DFT results

Calculations on the reaction Mo(CO)6 → Mo(CO)5* + CO* at a full inhibitor layer of butylamine (bound by BuNH2 → C4H10N* + ½ H2; 5.9 per nm²) on bare Mo(110) (1.54 nm² cell, gas at 10 Pa) with transition-state theory on optB88-vdW//r²SCAN+rVV10 (remark: not checked against measurements; from a constrained structure, not a true saddle; the final products' energy is unknown; the inhibitors move aside, over an unknown barrier; the top may be a constrained point on the way into the layer; with estimated vibrations) yield a log10(net TOF / s⁻¹) at 150 °C, without competing reactions of -41.5, a log10(net TOF / s⁻¹) at 250 °C, without competing reactions of -34.2 and a log10(net TOF / s⁻¹) at 350 °C, without competing reactions of -29.2. Calculations on a Ta atom (in Cl4Ta; bonded to 4 Cl, and to 2 O of the surface) of reacted TaCl5 (split into Cl4Ta (on In and O) and Cl (on Ga)) on amorphous InGaZnO<sub>4</sub> with a surface OH density of 6.9 nm⁻² (adsorbed at an areal density of 0.86/nm²) with HSE06 ΔSCF on r²SCAN+rVV10 geometries (remark: its lab check passed, but had no case like this; one small patch, and a learned potential made the glass; the surface is metastable, as it has a lower form; its calibration, in a metal, may not carry over; other products may be lower; less sure for a transition metal in a compound) yield a Ta 4f7/2 core-level binding energy (CLBE, from the surface's pre-adsorption vacuum level, aligned to one measured peak) of 31.45 eV. With scalar-relativistic r²SCAN, we obtain for an isolated neutral Nb–Mo atom pair (energetically lowest electronic state obtained) a highest occupied orbital eigenvalue ε<sub>H</sub> at 0.7 Å of -2.23 eV, a highest occupied orbital eigenvalue ε<sub>H</sub> at 0.8 Å of -2.49 eV, a highest occupied orbital eigenvalue ε<sub>H</sub> at 0.9 Å of -2.78 eV, a highest occupied orbital eigenvalue ε<sub>H</sub> at 1 Å of -2.84 eV, a highest occupied orbital eigenvalue ε<sub>H</sub> at 1.1 Å of -2.85 eV and a highest occupied orbital eigenvalue ε<sub>H</sub> at 1.2 Å of -2.89 eV. With rev-vdW-DF2//r²SCAN+rVV10, we obtain for the etch step *RuF4 + *F → RuF5(g) (the Ru is an adatom, and takes F from the terrace) on Ru(0001) with 1.0×10¹⁴ F/cm² on its terrace (surface unit cell of 1.01 nm²) (remark: not checked against measurements; its electronic state is in doubt; other bonds change too) a reaction energy to the adsorbed products, before desorption of 0.06 eV.